Simulation summary

At the r²SCAN level, orthorhombic NiFe₂Ge₂ (Pmma) shows a plasma frequency of 2.45 eV, a rms Fermi velocity of 2.03 ×10⁵ m/s, a resistivity times mean free path of 18.3 ×10⁻¹⁶ Ω m², a lowest plasma frequency of 2.22 eV, a highest plasma frequency of 2.56 eV and a resistivity times mean free path along best axis of 15.6 ×10⁻¹⁶ Ω m².
According to r²SCAN, monoclinic Pd₃MnMg₂ (C2/m) has a plasma frequency of 4.19 eV, a rms Fermi velocity of 5.93 ×10⁵ m/s, a resistivity times mean free path of 18.2 ×10⁻¹⁶ Ω m², a lowest plasma frequency of 3.72 eV, a highest plasma frequency of 4.68 eV and a resistivity times mean free path along best axis of 15.2 ×10⁻¹⁶ Ω m².